PBEsol+D3(BJ) run on GaIn2SbAs2 in #156, neutral As_Ga defect, 24 atoms per supercell finished: calculated energy gap between occupied and unoccupied states = 0.000 eV
DFT-PBEsol run on B2 AuMg in Pm-3m, (110) surface, 18.4 Å film finished: surface energy = 0.97 J m-2
rev-vdW-DF2 run on chromium silicon tritelluride (CrSiTe3) in #148, isolated sheet, 1-layer finished: directionally averaged hole effective mass (harmonic mean) = 0.268 m_e, max. atomic spin moment ms = 3.024 μ_B
DFT (r2SCAN) run on NaCu2 in Fd-3m, Pb substituting for Na, 1 in 8 finished: D(E) averaged from about 0.4 eV below to about 0.4 eV above EF = 0.308 states/eV per atom
DFT (r2SCAN) run on stannous oxide (SnO), isolated sheet (remark: doubtful: it relaxed to a cell whose proportions differ from the given one's by over 8%) finished: E_vac − E_CBM = 2.77 eV
DFT (LDA) run on MoGeSi(110) surface in #107, 4.6-Å-thick slab (remark: doubtful: it includes the strain energy of another functional's geometry) finished: surface energy = 2.16 J m-2
DFT-PBEsol run on Sb4Se3Te3, sheet (remark: doubtful) finished: E_vac − E_CBM = 4.58 eV
r2SCAN+rVV10 run on SnHfS3Se in #156, neutral S_Sn defect, 24 atoms per supercell finished: calculated maximum gap around the Fermi energy = 0.803 eV, calculated energy gap between occupied and unoccupied states = 0.803 eV